Simulation summary

Q: What does r2SCAN meta-GGA give for La₄AgN₂ (Cmcm)?
A: The per-atom electron population of the occupied N(2p) states is 3.9 and the N 2p-band center vs. E<sub>F</sub> (occupied states) is -2.82 eV.

Q: What does r2SCAN meta-GGA give for cubic BaPt<sub>3</sub>P<sub>3</sub> (No. 223)?
A: The per-atom electron population of the occupied Ba(5p) states is 6.0, the Ba 5p-band center vs. E<sub>F</sub> (occupied states) is -13.48 eV, the per-atom electron population of the occupied Pt(5d) states is 8.8, the Pt 5d-band center vs. E<sub>F</sub> (occupied states) is -4.15 eV, the per-atom electron population of the occupied P(3p) states is 3.7 and the P 3p-band center vs. E<sub>F</sub> (occupied states) is -4.43 eV.

Q: What does r2SCAN meta-GGA give for rhombohedral ScAm(BO<sub>3</sub>)<sub>2</sub> (No. 148)?
A: The per-atom electron population of the occupied Sc(3d) states is 1.1, the Sc 3d-band center vs. VBM (occupied states) is -4.91 eV, the per-atom electron population of the occupied Am(6d) states is 1.0, the Am 6d-band center vs. VBM (occupied states) is -5.00 eV, the per-atom electron population of the occupied Am(5f) states is 6.2 and the Am 5f-band center vs. VBM (occupied states) is -0.72 eV.

Q: What does r2SCAN meta-GGA give for monoclinic Ag<sub>2</sub>PtO<sub>4</sub> (No. 12)?
A: The per-atom electron population of the occupied Ag(4d) states is 9.6, the Ag 4d-band center vs. E<sub>F</sub> (occupied states) is -2.86 eV, the per-atom electron population of the occupied Pt(5d) states is 7.3, the Pt 5d-band center vs. E<sub>F</sub> (occupied states) is -4.73 eV, the per-atom electron population of the occupied O(2p) states is 4.9 and the O 2p-band center vs. E<sub>F</sub> (occupied states) is -3.70 eV.

Q: What does r2SCAN+U give for monoclinic LaVF<sub>5</sub> (No. 15)?
A: The per-atom electron population of the occupied F(2p) states is 5.6 and the F 2p-band center vs. VBM (occupied states) is -6.45 eV.

Task: estimate the r2SCAN meta-GGA result for monoclinic Li<sub>2</sub>Cd<sub>2</sub>TeO<sub>6</sub> (No. 12).
Answer: per-atom electron population of the occupied O(2p) states 5.2 and O 2p-band center vs. VBM (occupied states) -2.33 eV

Task: estimate the r2SCAN meta-GGA result for monoclinic Y<sub>4</sub>GaTeS<sub>2</sub> (No. 10).
Answer: per-atom electron population of the occupied Y(4d) states 2.1, Y 4d-band center vs. E<sub>F</sub> (occupied states) -3.17 eV, per-atom electron population of the occupied Ga(4s) states 1.2, Ga 4s-band center vs. E<sub>F</sub> (occupied states) -6.13 eV, per-atom electron population of the occupied Ga(4p) states 2.5 and Ga 4p-band center vs. E<sub>F</sub> (occupied states) -1.29 eV

Q: What does r2SCAN+rVV10 give for monoclinic C<sub>7</sub>H<sub>7</sub>ClCuNO<sub>2</sub> (No. 14)?
A: The per-atom electron population of the occupied C(2p) states is 2.5, the C 2p-band center vs. VBM (occupied states) is -6.53 eV, the per-atom electron population of the occupied O(2p) states is 4.4, the O 2p-band center vs. VBM (occupied states) is -6.04 eV, the per-atom electron population of the occupied Cl(3p) states is 5.6 and the Cl 3p-band center vs. VBM (occupied states) is -3.96 eV.

Q: What does r2SCAN meta-GGA give for orthorhombic MgOsO<sub>4</sub> (No. 65)?
A: The per-atom electron population of the occupied Os(5d) states is 5.1, the Os 5d-band center vs. VBM (occupied states) is -4.93 eV, the per-atom electron population of the occupied O(2p) states is 4.9 and the O 2p-band center vs. VBM (occupied states) is -4.22 eV.

Q: What does r2SCAN+rVV10 give for orthorhombic Rb<sub>2</sub>NaVSe<sub>4</sub> (No. 70)?
A: The per-atom electron population of the occupied Rb(4p) states is 6.0, the Rb 4p-band center vs. VBM (occupied states) is -10.43 eV, the per-atom electron population of the occupied V(3d) states is 3.7, the V 3d-band center vs. VBM (occupied states) is -1.99 eV, the per-atom electron population of the occupied Se(4p) states is 4.8 and the Se 4p-band center vs. VBM (occupied states) is -1.55 eV.

Q: What does r2SCAN meta-GGA give for monoclinic InVO4 (C2/m)?
A: The per-atom electron population of the occupied In(5s) states is 0.5, the In 5s-band center vs. VBM (occupied states) is -5.28 eV, the per-atom electron population of the occupied In(5p) states is 0.6, the In 5p-band center vs. VBM (occupied states) is -3.53 eV, the per-atom electron population of the occupied V(3d) states is 2.9 and the V 3d-band center vs. VBM (occupied states) is -3.04 eV.

Q: What does r2SCAN+rVV10 give for monoclinic C<sub>6</sub>H<sub>3</sub>ClN<sub>2</sub>O<sub>4</sub> (No. 14)?
A: The per-atom electron population of the occupied C(2p) states is 2.7, the C 2p-band center vs. VBM (occupied states) is -4.76 eV, the per-atom electron population of the occupied H(1s) states is 0.7, the H 1s-band center vs. VBM (occupied states) is -5.55 eV, the per-atom electron population of the occupied O(2p) states is 4.3 and the O 2p-band center vs. VBM (occupied states) is -3.40 eV.